- Zn₄Ag₄Sr₃ in Immm: r2SCAN ε1 at 633 nm -14, ε″(633 nm) 9.0
- In₄Ag₃PdBa₂ in P4̄m2: r2SCAN ε1 at 633 nm -13, ε″(633 nm) 13
- RuScLaSi₂ in I4̄m2: r2SCAN ε1 at 633 nm 4.5, ε″(633 nm) 23
- Y4RhIn in F-43m: r2SCAN ε1 at 633 nm 5.6, ε″(633 nm) 16
- CaAsP₂ in P1̄: r2SCAN ε1 at 633 nm 14, ε″(633 nm) 7.0
- SnCuIrMg in F4̄3m: r2SCAN ε1 at 633 nm 0.60, ε″(633 nm) 7.3
- PdLa₂Si₂ in C2/m: r2SCAN ε1 at 633 nm 4.3, ε″(633 nm) 17
- AlGa₂Pd in Cmcm: r2SCAN ε1 at 633 nm -1.6, ε″(633 nm) 36
- Au₆LaSr₂ in P6/mmm: r2SCAN ε1 at 633 nm -2.1, ε″(633 nm) 11
- ZnCuBa in P6̄m2: r2SCAN ε1 at 633 nm -12, ε″(633 nm) 10
- PbRu₄Sc₅ in P4/mmm: r2SCAN ε1 at 633 nm 2.3, ε″(633 nm) 16
- Zn₃PtLa₂Ge₄ in P4̄m2: r2SCAN ε1 at 633 nm -4.4, ε″(633 nm) 25
- RhV₂C in R3m: r2SCAN ε1 at 633 nm -9.9, ε″(633 nm) 32
- Ca2LaZn4Si4 in Immm: r2SCAN ε1 at 633 nm 8.9, ε″(633 nm) 15
- BaAu2GaSn in I-4m2: r2SCAN ε1 at 633 nm -5.4, ε″(633 nm) 18
- Ir₆NiW₅ in Immm: r2SCAN ε1 at 633 nm -0.75, ε″(633 nm) 36